Calculated properties

crystal & system & functional & remark & result \\
\hline
amorphous InGaZnO4 with a low mass density of 5.53 g cm⁻³ & O atom (bonded to 2 In and 1 Zn; 2.47 Å from the defect) at an O vacancy holding one H (charge -1; as H on metal; the missing O was bonded to 3 In and 1 Zn; nearest metals In at 1.7 Å, Zn at 2.0 Å, In at 2.5 Å, In at 2.7 Å and In at 2.8 Å) & LAK on r2SCAN geometries & such values missed their lab check; a learned potential made the glass; it may ionize in a larger cell; metals trap two of the electrons, and in HSE06 such forms are almost never as stable as charge +1 & ¹⁷O quadrupolar coupling constant C_Q 3.49 MHz \\
C interstitial at the asymmetric Σ23 (5 -14 3)/(-5 -13 6) grain boundary in bcc Mo (40.5° misorientation) & rank 3 among 82 sites, lowest MLIP energy first, solute density 0.66 nm⁻² & GGA-PBEsol & not checked against measurements & energy of segregation from the most favorable bulk Mo site (negative for exothermic segregation) -2.26 eV \\
HfO2, tetragonal, S.G. P42/nmc, 25% of cation sites occupied by Sn & no applied stress, one SQS realization with cell contents Hf24Sn8O64 & r2SCAN+rVV10 & the tetragonal cell is distorted, and is tetragonal only on average & effective coordination number of Sn 5.7; mean bond length around Sn 2.060 angstrom; effective coordination number of Hf 6.2; mean bond length around Hf 2.119 angstrom; effective coordination number of O 3.0; mean bond length around O 2.104 angstrom \\
aqueous cleavage of the Ge-H bond of GeH(GeH3)2-H (a cluster model of germanium) by OH⁻ with N(CH3)4⁺ & direct reaction with 1 M pre-associated etchant without forming an adduct, 3 extra explicit solvent waters & LC-ωPBE-D3(BJ)/SMD//B3LYP-D4 & this method missed its lab check; rough, as its top isn't a saddle; ωB97M-V's barriers for Ge and SiGe are far above those from measured etch rates & Gibbs free energy barrier at 25 °C (largest rise from the reactants or any preceding minimum) 114.6 kJ/mol; log10 k (Eyring, per bond, k in s⁻¹, 25 °C, 1 M preassociated etchant) -7.3 \\